First-principles data

r²SCAN+rVV10 gives Nb_Zr point defect in suspended monolayer 1T-ZrSe₂ (remark: depends on the cell's size; such values missed their lab check) an acceptor ionization energy (1-/0) of 0.76 eV, a (1-/0) charge transition level below the CBM of 0.08 eV and a (0/-1) charge transition level relative to the vacuum level of -5.23 eV.
r²SCAN with HSE06 band edges gives As_O in ordered inverse spinel Zn₂SnO₄ (space group P4₁22, tetragonal) (on the 8d site with 3 Zn + 1 Sn neighbours at a mean 2.04 Å) (remark: a lower state may be missing; a charge may not be stable; the host's gap may be too narrow; this method missed its lab check) a (0/1+) charge transition level above the VBM of 2.14 eV and a donor ionization energy (0/1+) of 1.13 eV.
r2SCAN meta-GGA gives Cr_Ti in antiferrodistortive SrTiO₃ (net spin 2 μB at charge 0 and 3 μB at charge -1) (remark: depends on the cell's size; may include a distortion of the host itself; this method missed its lab check) an acceptor ionization energy (1-/0) of 0.97 eV and a (1-/0) charge transition level below the CBM of 1.33 eV.
r2SCAN meta-GGA predicts that the (Si_Ga + N_P) complex in zincblende GaP (in its lowest form at each charge) (remark: the pair may not be bound; not checked against measurements) has a (0/1+) charge transition level above the VBM of 1.39 eV, a d(E_T − E_V)/dp, +1/0 level of 8 meV/GPa and a pressure dependence of the (+1/0) level depth below E_C, d(E_C − E_T)/dP of -27 meV/GPa.